LDA run on Sn3S2Se4 [P-3m1, no. 164] finished: minimum optical phonon frequency ω_min at the Γ point (imaginary modes negative) = 21.59 cm-1
SevenNet-l3i5 (machine-learned potential) run on BaSrAg4Ge2Si2 [Amm2], +3% biaxial strain in the (001) plane finished: total energy per atom referenced to zero strain = 6.070 meV atom⁻¹, mean in-plane normal stress in the tension-positive convention = 1.346 GPa